DFT results

Q: What does PET-OMat-S (machine-learned potential) give for orthorhombic InAlPAs (Pmm2, no. 25)?
A: The V/N is 25 Å³/atom.

Q: What does r2SCAN+rVV10 give for monoclinic Pb₄S₂SeTe (Pm, no. 6)?
A: The V/N is 30 Å³/atom.